Calculated properties

Mn₂Ni₁₀AlGa₃ in Amm2; MACE-MPA-0 (machine-learned potential); shear modulus (Hill average) 56.22 GPa; Young's modulus (Hill average) 151.0 GPa; highest zone-centre vibration of the computed cell 335.3 cm⁻¹; energy of mixing from MnNi5Ga2 and MnNi5Al2 in the I4/mmm structure -0.003 meV/atom; Poisson's ratio (Hill average) 0.343; longitudinal speed of sound in a polycrystal 5.382 km/s
Mg₂CdZnO₄ in P3m1; PBEsol; shear modulus (Hill average) 31.59 GPa; Young's modulus (Hill average) 87.02 GPa; elastic constant C11 163.5 GPa; elastic constant C12 93.79 GPa; elastic constant C13 94.21 GPa
LaYRuCu in F-43m; SevenNet-l3i5 (machine-learned potential); shear modulus (Hill average) 20.06 GPa; Young's modulus (Hill average) 55.47 GPa; elastic constant C11 113.5 GPa; elastic constant C12 61.13 GPa; elastic constant C44 16.77 GPa; Poisson's ratio (Hill average) 0.382
NaLiB12C2 in Pm; PET-MAD-S 1.6 (machine-learned potential); shear modulus (Hill average) 169.2 GPa; Young's modulus (Hill average) 383.8 GPa; highest zone-centre vibration of the computed cell 1334 cm⁻¹; energy of mixing from LiB6C and NaB6C in the Amm2 structure -0.544 meV/atom; Poisson's ratio (Hill average) 0.134; longitudinal speed of sound in a polycrystal 12.72 km/s
Ca₂Cd₂P₃ in C2/m; PET-OMAD-S (machine-learned potential); shear modulus (Hill average) 34.84 GPa; Young's modulus (Hill average) 87.01 GPa; highest zone-centre vibration of the computed cell 408.0 cm⁻¹; Poisson's ratio (Hill average) 0.249; longitudinal speed of sound in a polycrystal 4.872 km/s; transverse speed of sound in a polycrystal 2.818 km/s
Hf₂Nb₄C₃ in C2/m; PET-OMat-S (machine-learned potential); shear modulus (Hill average) 65.39 GPa; Young's modulus (Hill average) 174.3 GPa; highest zone-centre vibration of the computed cell 635.5 cm⁻¹; energy of mixing from Nb2C and Hf2C in the P-3m1 structure 15.5 meV/atom; Poisson's ratio (Hill average) 0.333; longitudinal speed of sound in a polycrystal 5.257 km/s
SiSbSe3 in R-3; rVV10; shear modulus (Hill average) 14.74 GPa; Young's modulus (Hill average) 38.10 GPa; elastic constant C11 75.02 GPa; elastic constant C12 28.55 GPa; elastic constant C13 15.40 GPa
Zr₂NbCN₂ in P-3m1; PET-OMat-S (machine-learned potential); shear modulus (Hill average) 149.4 GPa; Young's modulus (Hill average) 373.1 GPa; elastic constant C11 439.3 GPa; elastic constant C12 143.2 GPa; elastic constant C13 165.0 GPa; elastic constant C33 400.7 GPa